[rev-vdW-DF2] Ni(CH2CHCH2)2 adsorbed on Ni-terminated δ-Ni2Si(100) (axes b < a < c) precovered with 4.8 I per nm², 1.05 nm² cell (remark: close to its periodic image, so may depend on the cell's size): shortest bond from adsorbate Ni to surface Si = 2.34 Å, shortest bond from adsorbate Ni to surface Ni = 2.69 Å, shortest bond from adsorbate C to surface Ni = 2.02 Å, longest Ni-C bond length within the adsorbate = 2.22 Å, longest C-C bond length within the adsorbate = 1.43 Å